Calculated properties

According to r²SCAN+rVV10, amorphous TeSe (remark: a learned potential made the glass) has a density of 5.15 g/cm3.
At the a learned potential level, amorphous Si27.4Sc10.6O44.6N17.4 shows a density of 2.865 g/cm3, an atomic number density ρ_0 of 78.266 atoms/nm³ and an average cation coordination of 4.424.
At the r²SCAN+rVV10 level, amorphous Ti27.4Hf3.7Bi2.7O66.2 (remark: a learned potential made the glass) shows a density of 5.11 g/cm3.
According to r²SCAN+rVV10, amorphous Ti18.8La17.4O63.8 (remark: a learned potential made the glass) has a density of 5.24 g/cm3.
According to a learned potential, amorphous Al12.2Si12.2Ta9.5O66.2 has a density of 3.891 g/cm3, an atomic number density ρ_0 of 68.116 atoms/nm³ and an average cation coordination of 4.425.
At the r²SCAN+rVV10 level, amorphous Ge24Sb24Si21Te31 (remark: a learned potential made the glass) shows a density of 5.099 g/cm3, a Young modulus of 34.651 GPa, a ⟨CN⟩ of 3.163, an average bond length of 2.616 Å and a ΔE_form of 0.100 eV atom⁻¹.
At the a learned potential level, amorphous As48Si10Te42 shows a density of 4.911 g/cm3, an atomic number density ρ_0 of 32.019 atoms/nm³ and a ⟨r⟩ of 2.738.
According to r2SCAN, amorphous nickel-tungsten-phosphorus (78 at.% Ni, 8 at.% W and 14 at.% P) (remark: a learned potential made the glass) has a density of 9.67 g/cm3.
According to a learned potential, amorphous Si18.1Ta14.8O55N12.1 has a density of 4.654 g/cm3, an atomic number density ρ_0 of 66.179 atoms/nm³ and an average cation coordination of 4.497.
At the r²SCAN+rVV10 level, amorphous (Hf0.63Si0.37)O2 (remark: a learned potential made the glass) shows a density of 6.68 g/cm3.
At the r²SCAN+rVV10 level, amorphous indium-arsenic-selenium (17 at.% In, 35 at.% As and 48 at.% Se) (remark: a learned potential made the glass) shows a density of 5.002 g/cm3, a Young modulus of 25.415 GPa, a ⟨CN⟩ of 3.073, an average bond length of 2.579 Å and a ΔE_form of -0.224 eV atom⁻¹.
According to r²SCAN+rVV10, amorphous Al76Mg24 oxide (remark: a learned potential made the glass) has a density of 3.056 g/cm3, a Young modulus of 139.756 GPa, an average cation CN of 4.516, an average bond length of 1.854 Å and a ΔE_form of -3.164 eV atom⁻¹.
According to r²SCAN+rVV10, amorphous Zn38.1Al5.2In4.3O52.4 (remark: a learned potential made the glass) has a density of 5.446 g/cm3, a Young modulus of 98.148 GPa, an average cation CN of 4.284, an average bond length of 1.979 Å and a ΔE_form of -1.776 eV atom⁻¹.
According to r²SCAN+rVV10, amorphous Ta18.5Lu6.9Si6O68.6 (remark: a learned potential made the glass) has a density of 7.02 g/cm3.
At the r²SCAN+rVV10 level, amorphous Si67P20Zr13 oxide (remark: a learned potential made the glass) shows a density of 2.65 g/cm3.
At the r²SCAN+rVV10 level, amorphous Ti17.4La9.1Si8.4O65.2 (remark: a learned potential made the glass) shows a density of 4.30 g/cm3.